Calculated properties

Task: estimate the r²SCAN result for the (1 0 2) facet of thallium titanium oxide (Tl₂TiO₃) (Pnma, #62).
Answer: surface energy 0.28 J/m2

Q: What does r²SCAN give for the (3 1 0) facet of zinc manganese sulfide (ZnMn₂S₄) (Fd-3m, #227)?
A: The surface energy is 0.56 J/m2.

Q: What does r²SCAN give for the Ga2 Ge1 Te1(1 1 0) surface (I-42d, #122)?
A: The surface energy is 0.59 J/m2.

Task: estimate the r²SCAN result for the (12-32) facet of cadmium iridium oxide (Cd₃IrO₆) (R-3, #148) (remark: may be polar).
Answer: surface energy 0.98 J/m2